Co3Th in R-3m, rhombohedral
functional: r2SCAN
E(lowest non-FM order) − E(FM): -27 meV per magnetic atom

Ca7Cu16NiO32 in C2
functional: r2SCAN+U
heat of formation: -1.4 eV per atom